Calculated properties

Q: What does EAM (force field) give for PdPtNi8 in P4/m?
A: The volume is 11.5 Å³ per atom.

Task: estimate the r2SCAN+SOC result for Y$_4$Rh$_4$PbSi$_3$ in I4mm, #107.
Answer: volume 19.9 Å³ per atom